Calculations on Co2Si-type Ni₂Si (100) covered by Sb (0001) with r2SCAN+rVV10 yield a work of separation of 1.46 J/m², a work of adhesion (at most twice the metal's surface energy) of 0.60 J/m², a contact angle of 0 degrees and a spacing of 1.92 Å. With r2SCAN+rVV10, we obtain for an IrO₂ (101)/InPS₄ (100) junction (remark: this method failed a lab check: work of separation) a work of separation of 1.22 J/m². Calculations on Fm-3m SrS(100) on P21/c As2Se3(010) with r2SCAN+rVV10 yield a work of separation of 0.36 J/m², a shortest distance across of 3.03 Å and an interface dipole of -0.45 eV. Calculations on thortveitite-type Y₂Si₂O₇ (110) covered by Tl (0001) with r2SCAN+rVV10 (remark: this method failed a lab check: a work of adhesion's change between two substrates) yield a work of separation of 0.49 J/m², a work of adhesion (at most twice the metal's surface energy) of 0.49 J/m² and a contact angle of 88 degrees. With r2SCAN+rVV10, we obtain for a ZrSi (010)/NiO (100) junction (remark: this method failed a lab check: work of separation) a work of separation of 1.48 J/m². Calculations on an AgCl (100)/Li₃TaO₄ (001) junction with r2SCAN+rVV10 yield a work of separation of 0.51 J/m², a shortest distance across of 2.40 Å and an interface dipole of 0.16 eV. Calculations on a Ni₃Se₂ (101̄1)/LaSe (100) junction with r2SCAN+rVV10 yield a work of separation of 1.65 J/m², a shortest distance across of 2.56 Å and a contact potential of 2.29 eV. With r2SCAN+rVV10, we obtain for a Hf₅Al₃N (101̄0)/Cr₂AlC (0001) junction a work of separation of 4.34 J/m², a shortest distance across of 2.33 Å and a contact potential of -0.02 eV.